First-principles data

r2SCAN with HSE06 band edges predicts that a lithium interstitial (Li_{i}) in tetragonal arsenic anhydride (host decomposition products as atomic reservoirs) (remark: further charges may be stable) has a defect formation energy ΔHD,q (q = +1, EF = EV) of -2.15 eV.